Within scalar-relativistic CCSD(T), the K + La system (two neutral atoms in free space) (pair energy minus the sum of the isolated-atom energies, lowest state found) (remark: not checked against measurements) is found to have an interaction energy ΔE_int at 1.6 Å of 23.81 eV, an interaction energy ΔE_int at 1.8 Å of 12.80 eV, an interaction energy ΔE_int at 2 Å of 6.642 eV, an interaction energy ΔE_int at 2.2 Å of 3.345 eV, an interaction energy ΔE_int at 2.4 Å of 1.641 eV and an interaction energy ΔE_int at 2.6 Å of 0.757 eV.

A N-for-O substitution in MgO (charge-state-specific ground-state geometry) was studied in DD-r²SCAN (remark: not checked against measurements), where its relaxation volume for q = -1, EF at the VBM equals 5.0 Å³, its relaxation volume of the defect with charge -1, electron chemical potential at the CBM equals -5.4 Å³, its rate of change of the formation energy with equibiaxial tensile strain in (001), charge -1, Fermi level at the top of the valence band equals -78 meV/% and its formation energy strain slope, uniaxial tension ∥ [110], q = -1, EF − E_VBM = 0 equals -37 meV/%.

The reaction O-H* + Ru(tmm)(CO)3 → O-Ru(CO)3(tmm·H)* (Ru(tmm)(CO)3 = tricarbonyl(trimethylenemethane)ruthenium) at a full inhibitor layer of 3-hexyne (bound by hexyne + H* → C6H11*; 2.7 per nm²), less one molecule per cell, on amorphous TiO2 surface with an OH density of 4.1 nm⁻² (1.46 nm² supercell) was studied in r²SCAN+rVV10 (remark: one patch of a glass that a learned potential made), where its reacting H–C bond distance at the saddle point equals 1.53 Å, its reacting Ru–O bond distance at the saddle point equals 2.23 Å, its reacting O–H bond distance at the saddle point equals 1.13 Å and its reacting Ru–C bond distance at the saddle point equals 3.33 Å.

A C atom (bonded to H and 2 C) of intact adsorbed hexafluoroacetylacetone (enol) on hydroxylated m-HfO2(-111) with terminal and bridging OH coverages of 2.3 and 2.3 nm⁻² (at a coverage of 0.76/nm²) was studied in r²SCAN ΔSCF on r²SCAN+rVV10 geometries (remark: not checked against measurements; at best metastable, as a reacted form is lower; a bond of the surface opens), where its C 1s XPS chemical shift with respect to gaseous hfacH (C bonded to H and 2 C) equals -2.14 eV, its initial-state part of the C 1s shift (relative to C bonded to H and 2 C in gaseous Hhfac) equals -0.66 eV and its final-state (screening) part of the C 1s shift (relative to C bonded to H and 2 C in gaseous Hhfac) equals -1.48 eV.

Within optB88-vdW//rev-vdW-DF2, cyclic C(CH2CH3)CH(O)CHCHCHCH adsorbed on the Ru(10-11) surface (remark: the same calculation in rev-vdW-DF2 missed its lab check) is found to have a formation energy relative to CH4(g), H2O(g) and H2(g) of 5.31 eV.

SiBrI3 on Si-terminated Mo3Si(110) was studied in detailed balance with unit sticking on RPBE//rev-vdW-DF2 (remark: the same calculation in rev-vdW-DF2 missed its lab check on binding energies), where its log10 k_des(200 °C) in s⁻¹ equals 9.0, its log10 k_des(300 °C) in s⁻¹ equals 10.5 and its log10 k_des(400 °C) in s⁻¹ equals 11.4.

the reaction SiH3CH3* → CH3* + SiH3* on Si/Ti-terminated Ti5Si3(0001) was studied in r²SCAN+rVV10//rev-vdW-DF2 (remark: the same calculation in rev-vdW-DF2 missed its lab check; run without spin, with rev-vdW-DF2's change with spin added; the program warned about an electronic state; it probably has a faster way to split), where its forward activation barrier from the adsorbed reactant equals 1.26 eV and its transition-state energy relative to the gas-phase reactant equals -1.40 eV.

Within HSE06, wurtzite Al0.67Sc0.33N with P on 2.08% of the anion sites (stress-free, one quasi-random Al32Sc16PN47 cell) (remark: the same calculation in r2SCAN+rVV10 missed its lab check) is found to have a high-frequency relative permittivity ε∞ perpendicular to c of 4.83 and an electronic contribution-only relative permittivity ε∞,33, 3 ∥ c of 5.08.